When GeTe [R3m, #160] (polar rhombohedral structure, in compression along [2-1-10], other stresses relaxed) is calculated with DFT (r2SCAN), the transverse strain (along [01-10], at 12% compressive strain) is 8.1 %. We ran DFT (r2SCAN) on ZrC [Fm-3m, #225] (in tension along [110], other stresses relaxed) (remark: past the first instability in r2SCAN) and found that its transverse strain (along [001], at 15% tensile strain) is -2.9 %, its transverse strain (along [001], at 17.5% tensile strain) is -3.3 %, its transverse strain (along [001], at 20% tensile strain) is -3.8 %, its transverse strain (along [001], at 22.5% tensile strain) is -4.2 %, its transverse strain (along [001], at 25% tensile strain) is -4.6 % and its transverse strain (along [001], at 27.5% tensile strain) is -4.9 %. We ran DFT (r2SCAN) on a periodically ordered alloy containing 1 Ag_Ru per 16 Ru lattice sites in Ru [P6_3/mmc, #194] (neutral Ru15Ag cell of symmetry P-6m2, in tension along [0001], other stresses relaxed) (remark: run without spin, though a magnetic state lies lower at the highest stress) and found that its transverse strain (along [2-1-10], at 12.5% tensile strain) is -2.4 %, its transverse strain (along [2-1-10], at 15% tensile strain) is -2.8 %, its transverse strain (along [2-1-10], at 17.5% tensile strain) is -3.2 % and its transverse strain (along [2-1-10], at 20% tensile strain) is -3.6 %. We ran DFT (r2SCAN) on a periodically ordered alloy containing 1 Al_W per 16 W lattice sites in W [Im-3m, #229] (neutral W15Al cell of symmetry Pm-3m, in tension along [100], other stresses relaxed) and found that its transverse strain (along [010], at 15% tensile strain) is -4.6 % and its transverse strain (along [010], at 17.5% tensile strain) is -5.6 %. We ran DFT (r2SCAN) on CoAl [Pm-3m] (under a constant hydrostatic pressure of 4 GPa, in tension along [100], other stresses relaxed, stress and strain counted from the hydrostatic state) (remark: run without spin, though a magnetic state lies lower at the highest stress; past the first instability in r2SCAN) and found that its transverse strain (along [010], at 57.5% tensile strain) is -11.3 %, its transverse strain (along [010], at 60% tensile strain) is -11.5 %, its transverse strain (along [010], at 62.5% tensile strain) is -11.6 %, its transverse strain (along [010], at 65% tensile strain) is -11.8 %, its transverse strain (along [010], at 67.5% tensile strain) is -12.0 % and its transverse strain (along [010], at 70% tensile strain) is -12.1 %. We ran DFT (r2SCAN) on ZrN [Fm-3m, #225] (in tension along [111], other stresses relaxed) (remark: past the first instability in r2SCAN) and found that its transverse strain (perpendicular to the load and to [1-10], at 35% tensile strain) is -4.2 %, its transverse strain (perpendicular to the load and to [1-10], at 37.5% tensile strain) is -4.1 %, its transverse strain (perpendicular to the load and to [1-10], at 40% tensile strain) is -4.1 %, its transverse strain (perpendicular to the load and to [1-10], at 42.5% tensile strain) is -4.2 %, its transverse strain (perpendicular to the load and to [1-10], at 45% tensile strain) is -4.2 % and its transverse strain (perpendicular to the load and to [1-10], at 47.5% tensile strain) is -4.4 %. We ran DFT (r2SCAN) on a periodically ordered alloy containing 1 Si_Ga per 8 Ga lattice sites in GaN [P6_3mc, #186] (wurtzite structure, neutral Ga7SiN8 cell of symmetry P3m1, in tension along [0001], other stresses relaxed) and found that its transverse strain (perpendicular to the load and to [2-1-10], at 12.5% tensile strain) is -2.0 %, its transverse strain (perpendicular to the load and to [2-1-10], at 13.1% tensile strain) is -2.0 %, its transverse strain (perpendicular to the load and to [2-1-10], at 13.8% tensile strain) is -2.1 % and its transverse strain (perpendicular to the load and to [2-1-10], at 15% tensile strain) is -2.0 %. We ran DFT (r2SCAN) on SiO2 [P4_12_12, #92] (α-cristobalite structure, in tension along [001], other stresses relaxed) (remark: past the first instability in r2SCAN) and found that its transverse strain (along [100], at 30% tensile strain) is -2.8 %, its transverse strain (along [100], at 32.5% tensile strain) is -3.5 %, its transverse strain (along [100], at 35% tensile strain) is -4.1 %, its transverse strain (along [100], at 37.5% tensile strain) is -4.7 %, its transverse strain (along [100], at 40% tensile strain) is -5.2 % and its transverse strain (along [100], at 42.5% tensile strain) is -5.7 %.